{"formula": "MnFeGa12", "sg": "Pm", "xc": "r2SCAN", "field gradient Vzz (Mn) [×10²¹ V/m²]": 3.16, "field gradient's asymmetry (Mn)": 0.18, "quadrupole coupling size (Mn) [MHz]": 25.2, "highest NQR line (Mn) [MHz]": 7.51, "field gradient Vzz (Fe) [×10²¹ V/m²]": 3.45, "field gradient's asymmetry (Fe)": 0.69}
{"formula": "Zr2AuGa3", "sg": "Cm", "xc": "r2SCAN", "field gradient Vzz (Au) [×10²¹ V/m²]": 14.1, "field gradient's asymmetry (Au)": 0.39, "quadrupole coupling size (Au) [MHz]": 186, "highest NQR line (Au) [MHz]": 95.5}
{"formula": "La2YAuTe5", "sg": "Cmc21", "xc": "r2SCAN+rVV10", "field gradient Vzz (Au) [×10²¹ V/m²]": 13.6, "field gradient's asymmetry (Au)": 0.41, "quadrupole coupling size (Au) [MHz]": 180, "highest NQR line (Au) [MHz]": 92.3}
{"formula": "HfRhPtAl", "sg": "I-4m2", "xc": "r2SCAN", "field gradient Vzz (Hf) [×10²¹ V/m²]": -2.82, "quadrupole coupling size (Hf) [MHz]": 230, "highest NQR line (Hf) [MHz]": 49.2}
{"formula": "La3Pt2Sn7", "sg": "Cmmm", "xc": "r2SCAN", "field gradient Vzz (Pt) [×10²¹ V/m²]": -1.57, "field gradient's asymmetry (Pt)": 0.14}
{"formula": "Pd5PtSn2", "sg": "Pbam", "xc": "r2SCAN", "field gradient Vzz (Pt) [×10²¹ V/m²]": -18.6, "field gradient's asymmetry (Pt)": 0.00}
{"formula": "Co3Ir2", "sg": "C2/m", "xc": "r2SCAN", "field gradient Vzz (Ir) [×10²¹ V/m²]": -3.97, "field gradient's asymmetry (Ir)": 0.66, "quadrupole coupling size (Ir) [MHz]": 78.4, "highest NQR line (Ir) [MHz]": 41.9}
{"formula": "Ba6RhPdAu", "sg": "P-31c", "xc": "r2SCAN", "field gradient Vzz (Au) [×10²¹ V/m²]": -2.01, "field gradient's asymmetry (Au)": 0.00}
{"formula": "Sr3Ir2As4", "sg": "C2/m", "xc": "r2SCAN", "field gradient Vzz (Ir) [×10²¹ V/m²]": 7.60, "field gradient's asymmetry (Ir)": 0.37, "quadrupole coupling size (Ir) [MHz]": 150, "highest NQR line (Ir) [MHz]": 76.7}
{"formula": "La4Pd5Au2", "sg": "P2/m", "xc": "r2SCAN", "field gradient Vzz (Au) [×10²¹ V/m²]": 30.5, "field gradient's asymmetry (Au)": 0.49, "quadrupole coupling size (Au) [MHz]": 403, "highest NQR line (Au) [MHz]": 210}
{"formula": "Sr5AgAu2", "sg": "I4/mcm", "xc": "r2SCAN", "field gradient Vzz (Au) [×10²¹ V/m²]": -9.77, "field gradient's asymmetry (Au)": 0.06, "quadrupole coupling size (Au) [MHz]": 129, "highest NQR line (Au) [MHz]": 64.7}
{"formula": "La2NiPt6B", "sg": "R-3m", "xc": "r2SCAN", "field gradient Vzz (Pt) [×10²¹ V/m²]": -25.0, "field gradient's asymmetry (Pt)": 0.22}
{"formula": "Sr2Pt3Ge", "sg": "R-3m", "xc": "r2SCAN", "field gradient Vzz (Pt) [×10²¹ V/m²]": -17.7, "field gradient's asymmetry (Pt)": 0.44}
{"formula": "YPd5Au2", "sg": "Pbam", "xc": "r2SCAN", "field gradient Vzz (Au) [×10²¹ V/m²]": -8.55, "field gradient's asymmetry (Au)": 0.36, "quadrupole coupling size (Au) [MHz]": 113, "highest NQR line (Au) [MHz]": 57.8}
{"formula": "YPtAl3", "sg": "P21/m", "xc": "r2SCAN", "field gradient Vzz (Pt) [×10²¹ V/m²]": 12.4, "field gradient's asymmetry (Pt)": 0.37}
{"formula": "MgAuZn2", "sg": "Cmcm", "xc": "r2SCAN", "field gradient Vzz (Au) [×10²¹ V/m²]": -6.77, "field gradient's asymmetry (Au)": 0.69}